Compound	Space group	Functional	Remark	E_f [eV atom⁻¹]
Nb5TiC6	C2/m, no. 12	BEEF-vdW	doubtful: it includes the strain energy of another functional's geometry	-0.66
Li3PTe2Se2	Pc, no. 7	BLYP	-	-0.72